First-principles data

MACE-MPA-0 (machine-learned potential) run on orthorhombic Cd1 Ge1 O4 Zn1 (Pmma) finished: formation energy = -1.50 eV/atom
vdW-DF-cx run on TaGe2 (P6222), (0001) surface, 6.8 Å film finished: work function = 4.49 eV
PET-OMat-S (machine-learned potential) run on CdSe (Fm-3m), (001) surface, 8.5 Å film finished: surface energy = 0.24 J/m2
GGA-PBE run on tetragonal ordered Hf0.5Ti0.5CuSi2 (P4mm) finished: volume = 14.6 Å³/atom
GGA-PBE run on tetragonal tungsten germanide W2Ge3 (I4/mmm), Va_Ge⁰ defect (14-fold site), 25-atom supercell finished: density of states within about 0.4 eV of the Fermi level = 0.576 states/eV per atom
GGA-PBE run on tetragonal niobium phosphide (NbP) (I4_1md), (110) face, slab thickness = 10.6 Å finished: work function = 3.86 eV
LDA run on tetragonal RhAuPb4 intermetallic (I422), (100) face, slab thickness = 14.2 Å finished: surface energy = 0.74 J/m2
MS2 run on orthorhombic magnesium zinc cadmium selenide Mg5ZnCdSe7 (Imm2) (remark: doubtful: it includes the strain energy of another functional's geometry) finished: formation energy = -1.07 eV/atom
GGA-PBE run on GdCuAs2 (P4/nmm) finished: net magnetic moment = 1.73 μB/atom
PET-MAD-S 1.6 (machine-learned potential) run on (100)-oriented tetragonal calcium palladium arsenide CaPd2As2 surface (I4/mmm), slab thickness = 4.3 Å finished: surface energy = 0.76 J/m2
WC run on (11-20)-oriented hexagonal strontium copper antimonide SrCuSb surface (P6_3/mmc), slab thickness = 4.5 Å finished: electron affinity = 2.40 eV
PW91 run on barium zinc arsenide BaZn2As2, (101)-oriented film, thickness t ≈ 8 Å (ordered-cell indices) finished: ionization energy = 4.47 eV
GGA-PBE run on trigonal strontium cerate (SrCeO3) (P3m1), Va_Sr⁰ defect, 45-atom supercell finished: net spin moment of the cell = 2 μB, largest spin moment on one atom = 0.425 μB
r²SCAN run on tetragonal bismuth oxytelluride (Bi2O2Te) (I4/mmm), (101) face, slab thickness = 11.4 Å finished: mean distance to the nearest neighbour = 2.395 Å, distance between the film's outermost nuclei = 9.772 Å, shortest distance between two atoms = 2.154 Å
r²SCAN run on (010)-oriented monoclinic ordered TiGe0.5Si1.5 surface (P2/c), slab thickness = 8.3 Å finished: work function = 4.56 eV
HSE run on carbon (C), Si_C defect in a sheet, 1 of 32 replaced finished: calculated gap between filled and empty levels = 0.171 eV
LDA run on β-ZrSi (Cmcm) finished: density of states within about 0.2 eV of the Fermi level = 0.277 states/eV per atom
GGA-PBEsol run on (11-20)-oriented hexagonal Li1 Na2 O4 Sb1 surface (P-6m2), slab thickness = 7.2 Å finished: surface energy = 0.23 J/m2
r²SCAN run on GaAl2Sb3 (P3m1) finished: volume = 29.3 Å³/atom
PET-OMat-S (machine-learned potential) run on trigonal AgCoNiAl3 intermetallic (P3m1) finished: volume = 13.4 Å³/atom
LDA run on Al2PAs (R3m) finished: mean electron effective mass = 0.34 m_e
r²SCAN run on tin (Sn), (001)-oriented film, approximately 9 Å thick, with Bi on the outermost Sn sites (remark: doubtful) finished: work function = 3.82 eV
r²SCAN run on PbSi2CGe2 (Cm) finished: density of states within about 0.4 eV of the Fermi level = 0.210 states/eV per atom
r²SCAN run on tetragonal TaTiRu2 intermetallic (P4/mmm), (110) face, slab thickness = 8.8 Å (remark: doubtful: it includes the strain energy of another functional's geometry) finished: surface energy = 2.40 J/m2